Simulation summary

crystal, symmetry, method, result, experiment
CoPt2, I4/mmm, r2SCAN meta-GGA, states at the Fermi level per eV per atom of its element (Co 3d) 0.91; states at the Fermi level per eV per atom of its element (Pt 5d) 0.37, -
Li8SnO6 (octalithium stannate), "R-3, #148", r2SCAN meta-GGA, hole mass (in the ab plane) 2.5 m_e; hole mass (along c) 6.0 m_e, -
Ba2MgH6, P-3m1, r2SCAN meta-GGA, gap slope with pressure 1.0 meV/GPa; calculated gap slope with log volume -0.04 eV; calculated least direct gap slope with log volume -0.54 eV; hydrostatic bulk modulus 40.1 GPa, -
CaNiCuSi, "R3m, #160", r2SCAN meta-GGA, calculated band gap 0.00 eV, -
Ti2CuSi4, "Cmcm, #63", r2SCAN meta-GGA, elastic constant (C44) 127 GPa; elastic constant (C55) 139 GPa; elastic constant (C66) 121 GPa, -
LiBa3SbO6, R-3c, r2SCAN meta-GGA, volume 16.1 Å³ per atom, -
YTiTaO6 (yttrium titanium tantalum oxide), "P21/c, #14", r2SCAN meta-GGA, electron effective mass 7.60 electron masses, -
Zr4InAl, "C2/m, #12", r2SCAN meta-GGA, mean Bader charge (Zr) 0.52 e; mean Bader charge (In) -1.10 e; mean Bader charge (Al) -0.97 e, -
Sr2V2O7 (distrontium divanadate), "C2/m, #12", r2SCAN meta-GGA, distance to the next valence band 0.12 eV, -
C20H14O2S2, "C2/c, #15", r2SCAN+rVV10, mean Bader charge (C) 0.04 e; mean Bader charge (H) 0.06 e; mean Bader charge (O) -1.18 e; mean Bader charge (S) 0.43 e, -
Pb2Sn3Se6, "C2/m, #12", r2SCAN+rVV10, "electrons per atom (filled shells, Se 4p) 4.5; band centre from the Fermi level (filled shells, Se 4p) -2.92 eV", -
Hf5Co2Te2, "Cmcm, #63", r2SCAN meta-GGA, states at Fermi level with spin-orbit coupling 0.56 per eV per atom, -
C12H17NS, "P21, #4", r2SCAN with spin–orbit coupling, valence spin splitting 0.00 meV; conduction spin splitting 0.00 meV, -
CaFeIrSi2, "I-4m2, #119", r2SCAN meta-GGA, elastic constant (C11) 215 GPa; elastic constant (C12) 67.5 GPa; elastic constant (C13) 92.5 GPa; elastic constant (C33) 172 GPa; elastic constant (C44) 80.8 GPa; elastic constant (C66) 79.9 GPa, -
hexagonal calcium monoaluminate, -, r2SCAN meta-GGA, shear modulus 46.3 GPa; Young's modulus 118 GPa; Poisson ratio 0.27; density 2.94 g/cm³; hydrostatic bulk modulus 81.2 GPa; universal anisotropy index 0.21, CaAl2O4 (orthorhombic): density = 2.98 g/cm³ (single crystal)
ScMgIrSn, "F-43m, #216", r2SCAN meta-GGA, mean Bader basin volume (Sc) 11.2 Å³; mean Bader basin volume (Mg) 5.8 Å³; mean Bader basin volume (Ir) 29.6 Å³; mean Bader basin volume (Sn) 24.0 Å³, -